When the conversion of Ta(NH)I3* + H* to Ta(NH)I2* + HI* on the N termination of ε-TaN(10-11) is calculated with harmonic transition-state theory on RPBE//rev-vdW-DF2 (remark: the barrier may be far too high, as the path may not begin at the reactant's lowest pose), the log10 of the site-normalized backward rate constant in s⁻¹ at unit coverages, 300 °C is -5.0.
When the reaction Cu(hfac)(cod)* + H* → Cu(cod)* + Hhfac* on Al/Cu-terminated η2-CuAl(001) (axes b < c < a) (Hhfac: hexafluoroacetylacetone (enol), cod: 1,5-cyclooctadiene, hfac: hexafluoroacetylacetonate) is calculated with harmonic transition-state theory on RPBE//rev-vdW-DF2 (remark: a lower path, on which other bonds change too, may exist; the path's real top is probably higher; probably too high; only an estimate, as no saddle converged), the log10 of the site-normalized backward rate constant in s⁻¹ at unit coverages, 300 °C is 1.9.
We ran harmonic transition-state theory on optB88-vdW//rev-vdW-DF2 on SiH4* → SiH3* + H* on Rh(111) precovered with 11.9 F/nm² (1.01 nm² cell) (remark: the same calculation in rev-vdW-DF2 missed its lab check on clean surfaces' barriers; an adsorbed state may be short-lived) and found that its log10 of the site-normalized backward rate constant in s⁻¹ at unit coverages, 300 °C is 11.8.
When SiH2Cl2* dissociating to SiHCl2* + H* on Co/Si-terminated CoSi(100) at 3.2 Me-amd/nm² (1.56 nm² cell, Me-amd: N,N'-dimethylacetamidinate) is calculated with harmonic transition-state theory on r2SCAN+rVV10//rev-vdW-DF2 (remark: the same calculation in rev-vdW-DF2 missed its lab check on clean surfaces' barriers; the layer rearranges into a lower form than its reference; the layer has a lower arrangement that the search missed; only an estimate, as no saddle converged; the slab's lower magnetic state isn't used), the log10 of the site-normalized backward rate constant in s⁻¹ at unit coverages, 300 °C is 7.4.
We ran harmonic transition-state theory on rev-vdW-DF2 on Si2H6* dissociation into SiH3SiH2* and H* on Si-terminated NiSi2(111) with 15.6 preadsorbed Ni atoms per nm² (1.15 nm² cell) (remark: this method missed its lab check on clean surfaces' barriers; the surface itself rearranges) and found that its log10 of the site-normalized backward rate constant in s⁻¹ at unit coverages, 300 °C is 10.6 and its log10 of the fraction of gas-phase collisions with the surface that lead to reaction at 300 °C is 0.0.
When the reaction Si2H6* → 2 SiH3* on Si-terminated tetragonal WSi2(112) precovered with 14.5 Si per nm² (1.24 nm² cell) is calculated with harmonic transition-state theory on optB88-vdW//rev-vdW-DF2 (remark: the same calculation in rev-vdW-DF2 missed its lab check on clean surfaces' barriers; the surface itself rearranges; the layer rearranges into a lower form than its reference; the search may have missed a lower arrangement of the layer), the log10 of the site-normalized backward rate constant in s⁻¹ at unit coverages, 300 °C is -16.9.
When the reaction Ru(C2H5)(Cp)* → Ru(Cp)* + C2H5* on Ru(10-11) is calculated with harmonic transition-state theory on optB88-vdW//rev-vdW-DF2 (remark: the same calculation in rev-vdW-DF2 missed its lab check on barriers; the barrier may be too low, as DFT didn't follow the whole path; the barrier may be far too high, as the path may not begin at the reactant's lowest pose), the log10 of the site-normalized backward rate constant in s⁻¹ at unit coverages, 300 °C is 3.6.
We ran harmonic transition-state theory on r2SCAN+rVV10//rev-vdW-DF2 on the reaction MoCp(CO)2(NO)* + O* → Mo(cyclo[CCHCHCHCH])(CO)2(NO)* + OH* on Mo(321) (remark: the same calculation in rev-vdW-DF2 missed its lab check on barriers; an adsorbate's ring lies on the surface, and has nearly left its metal) and found that its log10 of the site-normalized backward rate constant in s⁻¹ at unit coverages, 300 °C is -3.7.
We ran harmonic transition-state theory on RPBE//rev-vdW-DF2 on the reaction Ti(CH3)2Cp2* → Ti(cyclo[CCHCHCHCH])(CH3)2(Cp)* + H* on Si/Ti-terminated C54-TiSi2(131) (axes a < b < c) (remark: an adsorbate's ring lies on the surface, and has nearly left its metal) and found that its log10 of the site-normalized backward rate constant in s⁻¹ at unit coverages, 300 °C is 10.4.
We ran harmonic transition-state theory on optB88-vdW//rev-vdW-DF2 on the reaction HfCp(NH)Cl3* → Hf(HCl)CpNCl2* on Hf/N-terminated HfN(100) (remark: the same calculation in rev-vdW-DF2 missed its lab check on barriers; an adsorbate's ring lies on the surface, and has nearly left its metal; probably too high; no saddle, and the path may rise further) and found that its log10 kb(300 °C) in s⁻¹, backward reaction is 9.7.
When the reaction SiHCl3* → SiHCl2* + Cl* on Si-terminated CoSi2(111) precovered with 5.4 Co per nm² (1.12 nm² cell) is calculated with harmonic transition-state theory on optB88-vdW//rev-vdW-DF2 (remark: the same calculation in rev-vdW-DF2 missed its lab check on clean surfaces' barriers; the program warned about an electronic state; DFT didn't follow the whole path), the log10 of the site-normalized backward rate constant in s⁻¹ at unit coverages, 300 °C is -2.2 and the log10 of the fraction of gas-phase collisions with the surface that lead to reaction at 300 °C is 0.0.
When the dissociation of adsorbed AlH(CH3)2 into adsorbed AlH(CH3) and CH3 on I-precovered, Al-terminated θ-CuAl2(001) (6.8 I/nm²) (1.46 nm² cell) is calculated with harmonic transition-state theory on optB88-vdW//rev-vdW-DF2 (remark: the same calculation in rev-vdW-DF2 missed its lab check on clean surfaces' barriers; the surface itself rearranges), the log10 of the site-normalized backward rate constant in s⁻¹ at unit coverages, 300 °C is 3.8 and the log10 of the reactive sticking coefficient at 300 °C, neglecting site blocking by the layer is -5.2.
When the surface reaction SiBrI(ads) → SiBr(ads) + I(ads) on ScSi(010) with mixed Sc/Si termination (c < a < b) is calculated with harmonic transition-state theory on RPBE//rev-vdW-DF2 (remark: an adsorbate has partly split; no saddle was found on the path; further bonds break past the saddle), the log10 of the site-normalized backward rate constant in s⁻¹ at unit coverages, 300 °C is -0.9.
When SiH2Cl2* scission to SiH2Cl* + Cl* on Si-terminated PtSi (011) (axis convention b < a < c) precovered by 17.7 Pt nm⁻² (1.58 nm² cell) is calculated with harmonic transition-state theory on RPBE//rev-vdW-DF2 (remark: an adsorbed state may be short-lived; the path may rise further; only an estimate, as no saddle converged; further bonds break past the saddle), the log10 of the site-normalized backward rate constant in s⁻¹ at unit coverages, 300 °C is 5.3.
When the reaction H2* → 2 H* on Al-terminated Al3Ti(110) precovered with 8.6 I per nm² (1.4 nm² cell) is calculated with harmonic transition-state theory on rev-vdW-DF2 (remark: this method missed its lab check on clean surfaces' barriers; the surface itself rearranges; the layer rearranges into a lower form than its reference; an adsorbed state may be short-lived; the layer has a lower arrangement that the search missed; counts from the reactant's rearranged layer; the top may be too high, as its layer is in a higher form than the reactant's; the search may have missed a lower arrangement of the layer; may include a further rebuilding of the surface; a lower path may have been missed; DFT didn't follow the whole path), the log10 of the site-normalized backward rate constant in s⁻¹ at unit coverages, 300 °C is -2.5.
We ran harmonic transition-state theory on r2SCAN+rVV10//rev-vdW-DF2 on the Si3H8* → SiH3SiH2* + SiH3* step on a mixed Ru/Si-terminated CsCl-type RuSi(110) slab carrying 14.4 extra Si atoms per nm² (0.97 nm² cell) (remark: the same calculation in rev-vdW-DF2 missed its lab check on clean surfaces' barriers; the surface itself rearranges) and found that its log10 of the site-normalized backward rate constant in s⁻¹ at unit coverages, 300 °C is -2.0.
When the decomposition of surface-bound BBr3 to surface-bound BBr2 and bromine adatom on W(110) is calculated with harmonic transition-state theory on optB88-vdW//rev-vdW-DF2 (remark: the same calculation in rev-vdW-DF2 missed its lab check on barriers; the saddle is mainly another motion than the bond's breaking), the log10 of the site-normalized backward rate constant in s⁻¹ at unit coverages, 300 °C is -13.7.
When the surface reaction H2O(ads) → OH(ads) + H(ads) on Cp-covered Ir(111) (1.9 Cp nm⁻²) (1.61 nm² cell) is calculated with harmonic transition-state theory on optB88-vdW//rev-vdW-DF2 (remark: the same calculation in rev-vdW-DF2 missed its lab check on clean surfaces' barriers; the layer has a lower arrangement that the search missed; counts from the reactant's rearranged layer; the top may be too high, as its layer is in a higher form than the reactant's), the log10 of the site-normalized backward rate constant in s⁻¹ at unit coverages, 300 °C is 6.3 and the log10 of the reactive sticking coefficient at 300 °C, neglecting site blocking by the layer is -5.3.
When the surface reaction CH3C_ads → CH2C_ads + H_ads on Ti5Si3(0001), Si/Ti termination is calculated with harmonic transition-state theory on RPBE//rev-vdW-DF2 (remark: the program warned about an electronic state; an adsorbed atom has sunk below the surface; the barrier may be too low, as DFT didn't follow the whole path), the log10 of the site-normalized backward rate constant in s⁻¹ at unit coverages, 300 °C is 3.7.
We ran harmonic transition-state theory on rev-vdW-DF2 on the dissociation of Si3H8* into SiH3SiH2* and SiH3* on the Si-terminated TaSi2(10-12) slab precovered by N(CH3)2 at 3.9 per nm² (1.53 nm² cell) (remark: this method missed its lab check on clean surfaces' barriers; the surface itself rearranges; an adsorbed state may be short-lived; the layer rearranges into a higher form than its reference, and a lower one may exist; only an estimate, as no saddle converged) and found that its log10 of the site-normalized backward rate constant in s⁻¹ at unit coverages, 300 °C is -4.9.
When cleavage of the ring–SiI3 bond in cyclo[CH(SiI3)CHCHCHCH]*, giving (Cp)* and SiI3*, on the (010) face of NiSi terminated by Ni/Si (axes b < a < c) is calculated with harmonic transition-state theory on RPBE//rev-vdW-DF2 (remark: an adsorbate has partly split), the log10 of the site-normalized backward rate constant in s⁻¹ at unit coverages, 300 °C is -2.0.
When the reaction Al(C2H5)3* + RuF5* → Al(C2H5)3F* + RuF4* on Al/Ru-terminated RuAl(110) is calculated with harmonic transition-state theory on r2SCAN+rVV10//rev-vdW-DF2 (remark: the same calculation in rev-vdW-DF2 missed its lab check on barriers; a bond is so stretched that an adsorbate may be little more than its pieces; the energy of spin polarization is rev-vdW-DF2's; the slab's lower magnetic state isn't used; further bonds break past the saddle), the log10 of the site-normalized backward rate constant in s⁻¹ at unit coverages, 300 °C is -2.1.
We ran harmonic transition-state theory on rev-vdW-DF2 on MoBr3* → MoBr2* + Br* on Si-terminated Mo3Si(110) with 17.7 Si/nm² preadsorbed (1.35 nm² cell) (remark: this method missed its lab check on clean surfaces' barriers; the surface itself rearranges; the search may have missed a lower arrangement of the layer) and found that its log10 of the site-normalized backward rate constant in s⁻¹ at unit coverages, 300 °C is 8.2.
When the surface reaction CH2CO* → CH2* + CO* on the (011) face of MnP-type RhSi (lattice axes ordered b < a < c) with Si termination and 15.2 preadsorbed Si per nm² (1.58 nm² cell) is calculated with harmonic transition-state theory on optB88-vdW//rev-vdW-DF2 (remark: the same calculation in rev-vdW-DF2 missed its lab check on clean surfaces' barriers; an adsorbed state may be short-lived; the surface itself rearranges), the log10 of the site-normalized backward rate constant in s⁻¹ at unit coverages, 300 °C is -1.1.
When the reaction chain-C6* → CCCCC* + C* on Al/Co-terminated CoAl(110) (chain-C6: a chain of bare carbon atoms) is calculated with harmonic transition-state theory on RPBE//rev-vdW-DF2, the log10 of the site-normalized backward rate constant in s⁻¹ at unit coverages, 300 °C is 1.3.
We ran harmonic transition-state theory on RPBE//rev-vdW-DF2 on the reaction Co(tmeda)Cl2* + B* → Co(tmeda)Cl* + BCl* on Co(0001) (tmeda: tetramethylethylenediamine) (remark: a pose with a barely broken bond is lower; the path may not begin at the reactant's pose; only an estimate, as no saddle converged; further bonds break past the saddle) and found that its log10 of the site-normalized backward rate constant in s⁻¹ at unit coverages, 300 °C is -0.9.
We ran harmonic transition-state theory on RPBE//rev-vdW-DF2 on the reaction of adsorbed SiH4 with adsorbed Br to give adsorbed SiH3 and HBr on the Si-terminated hexagonal MoSi2(10-11) surface and found that its log10 of the site-normalized backward rate constant in s⁻¹ at unit coverages, 300 °C is 2.2.